First-principles data

[DFT (PBE)] AlAsGaN [P3m1, #156], -1% biaxial strain in the (0001) plane: lattice parameter a = 3.573 Å, cell length c = 18.11 Å, D_calc = 4.620 g/cm³, avg. NN distance rNN = 2.098 Å, shortest As nearest-neighbour distance = 2.348 Å, first-shell As bond distance (max.) = 2.515 Å
[MACE-MPA-0 (machine-learned potential)] KLaO₆Sn₂ [P4/mmm, #123]: lowest Γ-point phonon frequency excluding acoustic modes (imaginary reported as negative) = 48.64 cm-1